DFT results

Q: What does r²SCAN give for CsPb (space group I41/acd)?
A: The average vibrational frequency of the cesium atoms is 45 cm-1 and the average vibrational frequency of the lead atoms is 62 cm-1.

Q: What does r2SCAN+rVV10 give for AgCuIn2Te4 (space group I-42m)?
A: The average phonon frequency ⟨ω⟩ is 110 cm-1, the Debye temperature from the mean lattice vibrational frequency is 211 K, the width of the widest forbidden frequency range between phonon bands is 8 cm-1, the E$_{ZPE}$ is 20.5 meV/atom and the c$_{V}$(298 K) is 0.213 kJ/(kg K).

Q: What does r2SCAN+U give for BiFe2ScO6 (space group R3)?
A: The average vibrational frequency of the bismuth atoms is 100 cm-1, the average vibrational frequency of the iron atoms is 245 cm-1, the average vibrational frequency of the scandium atoms is 262 cm-1 and the average vibrational frequency of the oxygen atoms is 395 cm-1.

Q: What does r²SCAN give for InCuSiS$_{4}$ (space group I-4)?
A: The average vibrational frequency of the copper atoms is 113 cm-1, the average vibrational frequency of the indium atoms is 122 cm-1, the average vibrational frequency of the silicon atoms is 389 cm-1 and the average vibrational frequency of the sulfur atoms is 265 cm-1.

Q: What does r²SCAN give for In$_{3}$BiSr$_{2}$O$_{8}$ (space group R3m)?
A: The average vibrational frequency of the strontium atoms is 151 cm-1, the average vibrational frequency of the bismuth atoms is 108 cm-1, the average vibrational frequency of the indium atoms is 166 cm-1 and the average vibrational frequency of the oxygen atoms is 378 cm-1.

Task: estimate the r²SCAN result for MgCrSe2 (space group P4/mmm).
Answer: average vibrational frequency of the magnesium atoms 214 cm-1, average vibrational frequency of the chromium atoms 154 cm-1 and average vibrational frequency of the selenium atoms 130 cm-1

Task: estimate the r²SCAN result for TaGdNaKO$_{5}$ (space group P4/nmm).
Answer: average vibrational frequency of the potassium atoms 110 cm-1, average vibrational frequency of the sodium atoms 242 cm-1, average vibrational frequency of the gadolinium atoms 124 cm-1, average vibrational frequency of the tantalum atoms 191 cm-1 and average vibrational frequency of the oxygen atoms 420 cm-1

Task: estimate the r2SCAN+U result for Co$_{4}$Sr$_{3}$BaO$_{12}$ (space group P1).
Answer: average vibrational frequency of the barium atoms 108 cm-1, average vibrational frequency of the strontium atoms 115 cm-1, average vibrational frequency of the cobalt atoms 351 cm-1 and average vibrational frequency of the oxygen atoms 423 cm-1

Q: What does r2SCAN+rVV10 give for C$_{13}$H$_{14}$Cl$_{2}$CoN$_{2}$ (space group Imm2)?
A: The average vibrational frequency of the nitrogen atoms is 687 cm-1, the average vibrational frequency of the hydrogen atoms is 1688 cm-1, the average vibrational frequency of the cobalt atoms is 181 cm-1, the average vibrational frequency of the carbon atoms is 858 cm-1 and the average vibrational frequency of the chlorine atoms is 149 cm-1.

Task: estimate the r2SCAN+U result for VZr$_{2}$Ba$_{3}$O$_{9}$ (space group C2/m).
Answer: average vibrational frequency of the barium atoms 107 cm-1, average vibrational frequency of the zirconium atoms 230 cm-1, average vibrational frequency of the vanadium atoms 292 cm-1 and average vibrational frequency of the oxygen atoms 372 cm-1

Task: estimate the r²SCAN result for VCa$_{2}$O$_{4}$Cl (space group Pbcm).
Answer: average vibrational frequency of the calcium atoms 192 cm-1, average vibrational frequency of the vanadium atoms 431 cm-1, average vibrational frequency of the oxygen atoms 429 cm-1 and average vibrational frequency of the chlorine atoms 149 cm-1

Task: estimate the r2SCAN+rVV10 result for V2O5 (space group C2/m).
Answer: average vibrational frequency of the vanadium atoms 372 cm-1 and average vibrational frequency of the oxygen atoms 446 cm-1

Task: estimate the r²SCAN result for SrTeO$_{3}$ (space group P2$_{1}$/c).
Answer: average vibrational frequency of the strontium atoms 133 cm-1, average vibrational frequency of the tellurium atoms 185 cm-1 and average vibrational frequency of the oxygen atoms 387 cm-1

Task: estimate the r2SCAN+rVV10 result for AlPSe (space group C2/m).
Answer: average vibrational frequency of the aluminum atoms 309 cm-1, average vibrational frequency of the phosphorus atoms 253 cm-1 and average vibrational frequency of the selenium atoms 149 cm-1

Q: What does r2SCAN+rVV10 give for Bi$_{2}$Ca$_{4}$O (space group I4/mmm)?
A: The average vibrational frequency of the calcium atoms is 172 cm-1, the average vibrational frequency of the bismuth atoms is 76 cm-1 and the average vibrational frequency of the oxygen atoms is 290 cm-1.

Task: estimate the r²SCAN result for Nb$_{2}$Sr$_{2}$O$_{7}$ (space group C2/m).
Answer: average vibrational frequency of the strontium atoms 147 cm-1, average vibrational frequency of the niobium atoms 267 cm-1 and average vibrational frequency of the oxygen atoms 409 cm-1

Q: What does r²SCAN give for NaY(PO4)F (space group C2/m)?
A: The average vibrational frequency of the sodium atoms is 150 cm-1, the average vibrational frequency of the yttrium atoms is 199 cm-1, the average vibrational frequency of the phosphorus atoms is 656 cm-1, the average vibrational frequency of the oxygen atoms is 498 cm-1 and the average vibrational frequency of the fluorine atoms is 278 cm-1.

Q: What does r2SCAN+U give for double perovskite CrCa$_{2}$SbO$_{6}$?
A: The average vibrational frequency of the calcium atoms is 221 cm-1, the average vibrational frequency of the chromium atoms is 309 cm-1, the average vibrational frequency of the antimony atoms is 250 cm-1 and the average vibrational frequency of the oxygen atoms is 436 cm-1.

Task: estimate the r2SCAN+rVV10 result for Ga$_{2}$NiTe$_{4}$ (space group P1).
Answer: average vibrational frequency of the nickel atoms 167 cm-1, average vibrational frequency of the gallium atoms 158 cm-1 and average vibrational frequency of the tellurium atoms 106 cm-1

Q: What does r2SCAN+rVV10 give for AlGaSrTe$_{4}$ (space group P4/nbm)?
A: The average vibrational frequency of the strontium atoms is 88 cm-1, the average vibrational frequency of the gallium atoms is 163 cm-1, the average vibrational frequency of the aluminum atoms is 276 cm-1 and the average vibrational frequency of the tellurium atoms is 99 cm-1.

Task: estimate the r²SCAN result for NdLiP$_{4}$O$_{12}$ (space group C2/c).
Answer: average vibrational frequency of the lithium atoms 401 cm-1, average vibrational frequency of the neodymium atoms 138 cm-1, average vibrational frequency of the phosphorus atoms 643 cm-1 and average vibrational frequency of the oxygen atoms 531 cm-1

Q: What does r²SCAN give for La$_{3}$ONSe$_{2}$ (space group C2/m)?
A: The average vibrational frequency of the lanthanum atoms is 126 cm-1, the average vibrational frequency of the oxygen atoms is 328 cm-1, the average vibrational frequency of the nitrogen atoms is 413 cm-1 and the average vibrational frequency of the selenium atoms is 121 cm-1.

Task: estimate the r²SCAN result for RuO$_{5}$P (space group C2/c).
Answer: average vibrational frequency of the ruthenium atoms 268 cm-1, average vibrational frequency of the phosphorus atoms 614 cm-1 and average vibrational frequency of the oxygen atoms 503 cm-1

Q: What does r2SCAN+rVV10 give for Rb2Ge2S5 (space group C2/c)?
A: The average vibrational frequency of the rubidium atoms is 68 cm-1, the average vibrational frequency of the germanium atoms is 210 cm-1 and the average vibrational frequency of the sulfur atoms is 231 cm-1.